As measured, GaP (phase not stated) has a band gap of 2.25 eV (298 K, from conductivity slope or optical absorption edge, not stated which). At the r²SCAN level, rock-salt gallium phosphide shows a theoretical band gap Eg of 0.00 eV. According to r2SCAN+rVV10, Bi2SbAsO8 (space group P-1) has a bulk modulus B0 of 130 GPa. According to HSEsol, Al2SnO5 (space group Cm) has a formation enthalpy of -2.60 eV atom⁻¹. According to a switching path (energies and Berry phases in r2SCAN+rVV10), K4CuIn5Se10 (space group Cc) has an intrinsic coercive electric field Ec of 22.8 MV/cm. According to Boltzmann equation in PET-MAD, on a structure that the potential relaxed and DFT didn't, K3NaAl4Ge12Si7 (space group P-43n) (temperature: 300) has an off-diagonal share of the lattice thermal conductivity at room temperature in an MLIP-based BTE calculation of 8.33 %, a fraction of the scattering of heat-carrying phonons arising from four-phonon (4ph) processes at room temperature in a Boltzmann transport calculation with a machine learning interatomic potential (MLIP) of 13.2 %, a phonon mean free path at 50% cumulative lattice thermal conductivity at room temperature (BTE, machine-learning potential) of 74.9 nm, a κL along a at room temperature (MLIP, BTE) of 3.51 W/mK, a lattice contribution to the thermal conductivity along b at room temperature (Boltzmann transport, ML interatomic potential) of 3.51 W/mK and a lattice thermal conductivity κL in the c direction at room temperature from the phonon BTE with a machine learning interatomic potential of 3.51 W/mK. At the r2SCAN+U level, La2Gd2Cu2ZrTiO12 (space group P2_1) shows a total magnetic moment per atom of 0.00 μ_B/atom. At the r2SCAN+rVV10 level, the (100) surface of barium metavanadate (BaV2O6) (space group C2/m) shows a surface formation energy of 0.58 J/m2. At the PBEsol level, RuBe2Si (space group P4/mmm) shows a ρ_calc of 5.77 g/cm3, an energy relative to competing phases of 212 meV/atom and a density of states at the Fermi energy of 0.21 per eV per atom. According to r²SCAN, the BaLaNb2O3N3 (101) surface (space group P1) (remark: perhaps lowered by a distortion) has a surface formation energy of 1.26 J/m2. At the HSE06 level, dysprosium titanate (Dy2Ti2O7) (space group P2_1) (remark: 4f levels left out) shows a theoretical minimum direct band gap of 4.72 eV. According to HSE06+D3, AgBTe2 (space group I-42d) has a total magnetic moment per atom of 0.00 μ_B/atom. At the r2SCAN+rVV10 level, BHSe (space group P6_3mc) (temperature: 300, grain: 20) shows a r2SCAN-BTE phonon thermal conductivity at room temperature, maximised over all directions of 41.04 W/mK, a mean κ_lat at room temperature with no phonon–isotope scattering (r2SCAN phonon BTE) of 34.25 W/mK, a four-phonon contribution to the total scattering rate of heat-carrying phonons at room temperature (BTE, r2SCAN) of 10.5 %, a MFP below which phonons contribute 50% of κ_lat at room temperature (r²SCAN, BTE) of 62.9 nm, a lattice contribution to the thermal conductivity along a at room temperature (Boltzmann transport, r2SCAN functional) of 41.04 W/mK and a BTE-calculated b-direction phonon thermal conductivity κph at room temperature in r2SCAN of 41.04 W/mK. According to r²SCAN, ZnAl2GeN4 (space group P-42m) has a theoretical minimum direct band gap of 3.00 eV. According to r²SCAN, Sc2Hf5N8 (space group I4/mmm) has a bulk modulus B0 of 233 GPa. According to r2SCAN+U, Zn2Ni11O13 (space group Immm) has a formation enthalpy of -1.29 eV atom⁻¹. At the r2SCAN, at 300 K with vibrations level, germanium nitride (Ge3N4) (space group P31c) shows a r2SCAN volume at room temperature including vibrational effects of 12.48 Å^3/atom. According to r2SCAN+rVV10 with independent particles and HSE06's gap, technetium tribromide (TcBr3) (space group Pmmn) has a high-frequency dielectric constant ε∞ in the independent-particle approximation of 6.43, a theoretical maximum solar cell efficiency for a film 30 nm thick of 12.8 % and an α(589 nm) of 5.19 per μm. According to r2SCAN+rVV10, Mg2Sn2AsP3 (space group C2) has a formation enthalpy of -0.40 eV atom⁻¹. At the r2SCAN+rVV10 level, BiCdO2F (space group Pnma) shows a modulus of rigidity of 21 GPa and a Young's modulus E of 55 GPa. According to r²SCAN, CrTc2C2 (space group P6_3/mmc) has a bulk modulus B0 of 356 GPa. According to r2SCAN+rVV10, K4OBr2 (space group I4/mmm) has a total magnetic moment per atom of 0.00 μ_B/atom. According to r²SCAN, CsTeO3 (space group I4mm) has a total magnetic moment per atom of 0.00 μ_B/atom. According to r²SCAN, Ba9La2Ti12O36 (space group P3m1) has a maximum longitudinal piezoelectric stress coefficient of 8.89 C m⁻², a d33,max of 215.5 pC/N, a largest g33 over all crystal orientations of 81.3 mV m/N, a maximum shear piezoelectric coefficient of 437.7 pC/N, a hydrostatic charge constant (dh) of 32.5 pC/N and a maximum thickness-mode coupling k_t² for longitudinal bulk acoustic waves of 44.9 %. At the r2SCAN+rVV10 level, Cs4CdTe3 (space group P4_2/mnm) shows a modulus of rigidity of 5 GPa and a Young's modulus E of 14 GPa.